{"compound": "CaCo6As4", "space_group": "P-6m2", "system": "Ir substituting for Co (11-fold site), 1 in 18", "method": "DFT (LDA)", "density of states within about 0.4 eV of the Fermi energy [states/eV per atom]": 0.708}
{"compound": "Ba3Bi2SSr", "space_group": "Immm", "method": "AM05", "highest Γ-point phonon frequency of the simulation cell [cm^-1]": 298.5}
{"compound": "Hf2PSe2", "space_group": "R-3m", "system": "isolated sheet, number of layers: 2", "method": "DFT (LDA)", "energy of cleavage [J/m^2]": 0.30}
{"compound": "BiTeU", "space_group": "P4/nmm", "method": "DFT-PBEsol", "lattice constant a [Å]": 4.348, "lattice constant c [Å]": 8.932, "density [g/cc]": 11.30, "mean NN distance [Å]": 3.116, "closest atom–atom distance [Å]": 3.074, "experimental value": "a = 4.434, c = 9.157 Å (ZrSiS type)"}